Calculated properties

Crystal & Space group & Theory & r2SCAN electron mean free path at 300 K [nm] \\
\hline
trigonal Ni₂Al₂Ge & P3̄m1 & phonons alone in r²SCAN, at 300 K & 18.3 \\
cubic LiIrAl₂ & Fm3̄m & phonons alone in r²SCAN, at 300 K & 10.0 \\
tetragonal CaHo₃Ni₄B₁₆ & I4̄m2 & phonons alone in r²SCAN, at 300 K & 11.2 \\
hexagonal LaTiSi₃ & P6₃/mmc & phonons alone in r²SCAN, at 300 K & 13.5 \\
LaPt2Be2C & I4/mmm & phonons alone in r²SCAN, at 300 K & 20.1 \\
orthorhombic NbPSe & Immm & phonons alone in r²SCAN, at 300 K & 4.7 \\
cubic HfSb & P2₁3 & phonons alone in r²SCAN, at 300 K & 8.7 \\
hexagonal ThAu₂ & P6/mmm & phonons alone in r²SCAN, at 300 K & 8.2 \\
tetragonal CaZn₂Al₂ & I4/mmm & phonons alone in r²SCAN, at 300 K & 14.7 \\
tetragonal CaPt₂Zn₂ & I4/mmm & phonons alone in r²SCAN, at 300 K & 13.7 \\
Hf3AlC2 MAX phase & P63/mmc & phonons alone in r²SCAN, at 300 K & 11.8 \\
tetragonal LiBi & P4/mmm & phonons alone in r²SCAN, at 300 K & 8.1 \\
hexagonal LaNi₂Al₃ & P6/mmm & phonons alone in r²SCAN, at 300 K & 5.4 \\
cubic Ir₂BeAl & Fm3̄m & phonons alone in r²SCAN, at 300 K & 42.9 \\
orthorhombic Ca₂MgPd₂ & Immm & phonons alone in r²SCAN, at 300 K & 21.0 \\
orthorhombic Hf₂Al₃ & Fdd2 & phonons alone in r²SCAN, at 300 K & 6.4 \\
tetragonal SrPtAl₄Si₂ & P4/mmm & phonons alone in r²SCAN, at 300 K & 12.1 \\
LiNiCuSi & F-43m & phonons alone in r²SCAN, at 300 K & 13.0 \\
SrCu2SiAs & I4mm & phonons alone in r²SCAN, at 300 K & 11.5 \\
cubic Li₂PtSn & F4̄3m & phonons alone in r²SCAN, at 300 K & 10.8 \\
LiPtGaAl & F-43m & phonons alone in r²SCAN, at 300 K & 13.7 \\
tetragonal TiAl₂Ge & I4/mmm & phonons alone in r²SCAN, at 300 K & 6.2 \\
hexagonal RbKCu₄Si₂ & P6̄m2 & phonons alone in r²SCAN, at 300 K & 7.7 \\
tetragonal ScSbTe & P4/nmm & phonons alone in r²SCAN, at 300 K & 14.9 \\